Calculated properties

Compound, Space group, Case, Theory, Remark, Result
CaSrSn2O6, I-42m, -, PBE, -, density 5.746 g/cm³; mean distance to the nearest neighbour 2.167 Å; lattice constant a 5.674 Å; lattice constant c 8.279 Å; mean distance from the Ca site to its 12 nearest neighbours 2.879 Å
Hf₅CN₄, "R-3m, no. 166", (0001) in-plane biaxial strain of +3%, PBE, -, density of states within about 0.2 eV of the Fermi level 0.291 states/eV per atom
intermetallic NiFe, "R-3m, no. 166", -, revPBE, -, energy of formation -0.01 eV/atom
antifluorite Mg2Sn, Fm-3m, +4.5% shear strain between [001] and [110], optB88-vdW, "doubtful: differences from other cells or methods may come from unequal k-meshes, smearings or other settings", energy relative to the unstrained cell 5.872 meV/atom
intermetallic RhCo₃, "Cmmm, no. 65", (010) in-plane biaxial strain of +1.6%, r2SCAN, -, net moment 1.69 μB/atom
InB₃N₄, "P-43m, no. 215", -, PET-OMat-S (machine-learned potential), -, Vickers hardness (empirical estimate) 18.09 GPa; longitudinal speed of sound in a polycrystal 8.948 km/s; transverse speed of sound in a polycrystal 4.815 km/s; elastic Debye temperature 794.7 K
Cu, Fm-3m, -, EAM (force field), doubtful, energy relative to the I4/mmm structure -31.14 meV/atom
Cd3SeTe2, P-3m1, at 3 GPa, PBEsol, -, volume 24.4 Å³/atom
SnCSi₆, "P-42m, no. 111", (001) in-plane biaxial strain of -1.5%, PBE, -, strain normal to the (001) plane 1.290 %
HfSn3O8, P2/m, -, PBEsol, -, mean electron mass 0.25 m_e
ScPb₂TaO₆ (scandium lead tantalum oxide), "Amm2, no. 38", -, r2SCAN, -, lattice constant a 8.122 Å; lattice constant b 5.807 Å; lattice constant c 5.887 Å; density 8.807 g/cm³; mean distance to the nearest neighbour 2.044 Å
GeBi₂Sb₂Te₇, "P3m1, no. 156", -, rev-vdW-DF2, doubtful: the gap is so narrow that the bands may be inverted, hole mass (harmonic mean over directions) 0.059 m_e
VO (vanadium(II) oxide), "R-3m, no. 166", "uniaxial ε_[0001] = +1%, ε_⊥ = 0", PBE+U, -, theoretical band gap 1.78 eV
ordered Pt₃Ge₀.₅Si₀.₅, "P4/mmm, no. 123", at 1.5 GPa, r2SCAN, -, density of states within about 0.2 eV of the Fermi level 0.341 states/eV per atom
TiMoN₂ (titanium molybdenum nitride), "C2/m, no. 12", (100) in-plane biaxial strain of +0.8%, PBEsol, -, longest distance from N to its first shell of neighbours 2.176 Å; strain normal to the (100) plane -0.588 %
Ti4RhAl7, Pmmm, -, PET-OMat-S (machine-learned potential), without LO-TO splitting, top optical phonon 352 cm-1